Computed values

With DFT-r2SCAN, we obtain for Au at the Mo(110)/TiN(111) coincidence interface with N-terminated TiN (substituting on the most open Mo site, one solute atom per 0.98 nm², matched at 14:13 surface cells, rotated by 0.8°, TiN strained by 0.2% and -2.7%) (remark: not checked against measurements; an idealized interface, with no sites tried inside the TiN) a segregation energy ΔE_seg from a bulk Mo substitutional site (negative if bound) of -0.56 eV.
With optB88-vdW on rev-vdW-DF2 geometries, we obtain for an ordered monolayer of the amine C18H39N (R-NH2 → RNH2*, R = octadecyl) on bare tetragonal SrTiO3(001), SrO-ended (3.3 molecules per nm², 1 per cell) (remark: not checked against measurements) an energy change per molecule on reaction of the gas with the uncoated surface (negative if energy is released) of -2.84 eV.